| Formula | Space group | Case | Functional | Remark | Result |
|---|---|---|---|---|---|
| amorphous In-Zn oxide (In:Zn = 1:5) | - | Zn atom (bonded to 5 O; 2.37 Å from the defect) at interstitial H (charge +1; as a hydroxyl; nearest metals Zn at 2.3 Å, Zn at 2.4 Å, Zn at 2.4 Å, Zn at 2.5 Å and Zn at 2.9 Å) | r²SCAN | such values missed their lab check; a learned potential made the glass; includes a lasting rearrangement of the glass | C_Q(⁶⁷Zn) 20.1 MHz; EFG asymmetry parameter η 0.39 |
| rutile TiO₂ | No. 136 | substitutional F impurity at the O site, charge 0, spin 1/2, about Cs symmetry, nucleus: Ti with 6 O at 1.91 to 2.03 Å, 3.54 Å from the atom with the most spin | DD-PBE0 on HSE06 geometries | hardly checked against measurements for such a metal; the orbital term is left out, and may be large | dipolar hyperfine constant T for ⁴⁷Ti (A∥ = a_iso + 2T) -0.52 MHz |
| amorphous ZrO2 between TiN(001) electrodes | - | O atom (bonded to 2 Zr at 1.94 to 2.02 Å with an angle of 110°; 3.8 Å into the amorphous ZrO2 from the electrode's outer plane) in a stack | r2SCAN ΔSCF | atoms' shifts narrowly missed their lab check; one small model of the interface; the stack has a lower, rebuilt form; the oxide's binding energies are probably too high | XPS binding energy of O 1s with respect to the Fermi level, calibrated to a single experimental line 529.87 eV |
| bare tetragonal SrTiO3(001), TiO2-ended | - | etch step COF2(g) → COF (on 1 O and 1 Ti) + F (on 1 Ti) (COF2 breaking its C-F bond), 1.21 nm² cell | ωB97M-V//r2SCAN+rVV10 | not checked against measurements | reaction energy ΔEr from the isolated reactants to the product -3.04 eV |
| alpha-quartz SiO₂ | No. 154 | complex formed by a substitutional N impurity at the O site and a substitutional P impurity at the Si site, charge -1, spin 1/2, about C1 symmetry, nucleus: N with 1 P at 1.56 Å and 1 Si at 1.63 Å, part of the defect, 1.56 Å from the atom with the most spin | HSE | this charge is never the stable one | principal component of A(¹⁴N) with the smallest absolute value 8.24 MHz; intermediate-magnitude principal value of the ¹⁴N hyperfine tensor 8.60 MHz; ¹⁴N HFC tensor principal value of greatest magnitude 16.4 MHz; core polarisation term of the ¹⁴N isotropic HFCC -2.16 MHz |
| interstitial H in amorphous Ga-Zn oxide (Ga:Zn = 1:1) | - | - | HSE | a learned potential made the glass; the activation energy is too high, to judge by measurements | σEm,LR over samples, from the deepest site, q = +1 0.07 eV |
| Fd-3m Si with [Bi_Si] = 1.5×10²¹ cm⁻³ (3.12% of lattice sites) | - | periodic array of neutral dopants, at the undoped r2SCAN lattice, no spin-orbit coupling | r²SCAN | not checked against measurements | no. of mobile electrons per dopant atom 1 |
| dissociation of adsorbed SiHF₃ into SiF₃* and H* on Si-terminated t-MoSi₂(112) (tetragonal) | - | - | harmonic transition-state theory on rev-vdW-DF2 | this method missed its lab check on barriers | log10(k1/s⁻¹), forward step, T = 200 °C 5.1; log10(k1/s⁻¹), forward step, T = 300 °C 6.2; log10(k1/s⁻¹), forward step, T = 400 °C 7.0; log10 of the site-normalized backward rate constant in s⁻¹ at unit coverages, 300 °C -1.7; common logarithm of the reaction probability per molecule striking the surface from the gas at 300 °C -7.1 |